compound  system  functional  remark  ⁴⁷Ti quadrupolar coupling constant [MHz]  η_EFG
rutile TiO₂  yttrium dopant on a titanium site (YTi), charge 0, spin 1/2, about C1 symmetry, nucleus: Ti with 6 O at 1.83 to 2.11 Å, 2.11 Å from the atom with the most spin  hybrid DFT (HSE06)  the sign means little, as η is near 1  -18.1  0.93